First-principles data

LiTi2Cu4In [R-3m, rhombohedral] by r2SCAN → total magnetic moment per atom 0.00 μB per atom
KNb3Se6 [P6_322, hexagonal] by r2SCAN → cell volume per atom 27.4 Å³/atom
anti-CdI2-type tungsten semicarbide by r2SCAN → density 16.82 g cm⁻³, energy relative to competing phases 184 meV atom⁻¹, crystal binding energy relative to isolated atoms 7.78 eV per atom, Fermi-level density of states 0.45 per eV per atom [observed: density = 17.34 g/cm³ (Mo2C type, x-ray); W2C (hexagonal): cohesive energy = 8.44 eV per atom (atomization energy from thermochemical data at 298 K)]
Ce2B3C2 [Cmmm, orthorhombic] by PBE → total magnetic moment per atom 0.00 μB per atom
CuMnF6 [P-1, triclinic], element: Li by r2SCAN → average binding energy of interstitial Li 4.27 eV per atom, mean lithium intercalation potential 4.27 V, volume expansion upon Li insertion 13.0 %, number of Li atoms inserted per formula unit 1, decomposition energy after filling with lithium (negative if stable) 34 meV atom⁻¹
AcCoO3 [R-3c] by r2SCAN → cell volume per atom 11.9 Å³/atom
Ra4TiSi3O12 [P1, triclinic] by HSE06 → computed minimum direct band gap 5.48 eV, density 5.75 g cm⁻³, energy relative to competing phases 19 meV atom⁻¹
EuAc3O4S2 [P3m1, trigonal] by r2SCAN (remark: the magnetic order is undecided) → max. atomic moment 6.04 Bohr magnetons, magnetization 0.33 T, energy of the lowest non-ferromagnetic order relative to the ferromagnetic state 0.0 meV per magnetic atom